Calculated properties

TlCaVCl6 (#149) / r2SCAN+U+rVV10 / electron occupation of the 6s subshell per thallium atom: 2.0 / VBM-referenced center of mass of the occupied Tl 6s partial DOS: -3.11 eV / electron occupation of the 6p subshell per thallium atom: 0.7 / electron occupation of the 3d subshell per vanadium atom: 3.4 / VBM-referenced center of mass of the occupied V 3d partial DOS: -2.01 eV / electron occupation of the 3p subshell per chlorine atom: 5.6